Calculated properties

tetragonal Fe1 La1 Nd1 O4 (I4mm, tetragonal) was studied in SevenNet-0 (machine-learned potential), where its G_VRH equals 50.93 GPa, its Hill-averaged Young's modulus equals 135.6 GPa, its elastic tensor component C11 equals 237.7 GPa, its elastic tensor component C12 equals 149.6 GPa, its elastic tensor component C13 equals 73.16 GPa and its elastic tensor component C33 equals 180.2 GPa.